| Compound | Symmetry | System | Theory | Remark | Result |
|---|---|---|---|---|---|
| w-InN | - | (112̄0)-oriented surface, 7.2 Å film | PW91 | - | E_vac − E_VBM 5.43 eV |
| Au | I4/mmm | under +1.6% of biaxial strain in the (001) plane | PBEsol | doubtful: the k-mesh, or the interpolation on it, may be too coarse | average DOS within approximately ±0.4 eV of the Fermi level 0.262 states/eV per atom |